DFT results

DFT-r2SCAN run on non-crystalline InGaZnO4 formed by cooling at 270 kelvin per picosecond, O atom (bonded to 1 In, 1 Ga and 2 Zn; 3.40 Å from the defect) at an O vacancy (charge +2; the missing O was bonded to 1 Ga and 2 Zn; nearest metals Ga at 2.0 Å, Ga at 3.0 Å, Zn at 3.0 Å, Zn at 3.0 Å and Ga at 3.1 Å) (remark: not checked against measurements; a learned potential made the glass; includes a lasting rearrangement of the glass; without the cell's charged background, about 0.2 eV higher per unit of positive charge; with the core hole its sign may differ) finished: O 1s XPS binding energy shift (initial-state approximation) referenced to the mean of all O sites in the defect-free film = -0.06 eV, defect-induced initial-state shift in the O 1s binding energy of the same atom = 0.08 eV